Simulation summary

Calculations on MgSnO2 in P4/nmm, #129 with LDA (remark: doubtful: it includes the strain energy of another functional's geometry) yield a formation energy from the elements of -2.02 eV/atom. Calculations on ordered Ta0.5Nb0.5C in P-6m2, #187 (ε_biax = -0.8% in the (0001) plane) with PET-OMat-S (machine-learned potential) yield a volume of 11.5 Å³ per atom.